First-principles data

When the 193Ir Mössbauer effect in ordered Mg$_{0.5}$Zn$_{0.5}$Ir$_2$Ga (space group P4/mmm, no. 123) is calculated with r²SCAN, the isomer shift against Ir metal (Ir) is -1.04 mm/s. When the 193Ir Mössbauer effect in Y$_2$IrPd$_3$In$_2$ (space group P3m1, no. 156) is calculated with r²SCAN, the isomer shift against Ir metal (Ir) is 0.47 mm/s. When the 193Ir Mössbauer spectrum of Ca2IrSi (space group R3m) is calculated with r2SCAN+rVV10, the isomer shift against Ir metal (Ir) is 1.44 mm/s. We ran r²SCAN on the 193Ir Mössbauer effect in LiIrSn$_4$ (space group I4/mcm, no. 140) and found that its isomer shift against Ir metal (Ir) is -0.72 mm/s. We ran r²SCAN on the 193Ir Mössbauer effect in La$_8$IrAl$_2$ (space group C2/m, no. 12) and found that its isomer shift against Ir metal (Ir) is 2.55 mm/s. When the 193Ir Mössbauer effect in Co$_2$RuIr$_2$ (space group P-3m1, no. 164) is calculated with r²SCAN, the isomer shift against Ir metal (Ir) is 0.70 mm/s. When the 193Ir Mössbauer effect in Mg$_2$Ir$_2$Si (space group C2/c, no. 15) is calculated with r²SCAN, the isomer shift against Ir metal (Ir) is 1.20 mm/s. We ran r²SCAN on the 193Ir Mössbauer spectrum of Na2PaIrO6 (space group C2/m) and found that its isomer shift against Ir metal (Ir) is -0.12 mm/s. When the 193Ir Mössbauer effect in Li$_2$TiTaIr$_2$Ga$_2$ (space group P-4m2, no. 115) is calculated with r²SCAN, the isomer shift against Ir metal (Ir) is 1.27 mm/s. When the 193Ir Mössbauer effect in ScIrPdGa (space group I-4m2, no. 119) is calculated with r²SCAN, the isomer shift against Ir metal (Ir) is 0.12 mm/s. When the 193Ir Mössbauer effect in Ca$_3$Ir (space group Pnma, no. 62) is calculated with r²SCAN, the isomer shift against Ir metal (Ir) is 2.18 mm/s. We ran r²SCAN on the 193Ir Mössbauer spectrum of V4Ir2CN (space group P-3m1) and found that its isomer shift against Ir metal (Ir) is 0.57 mm/s.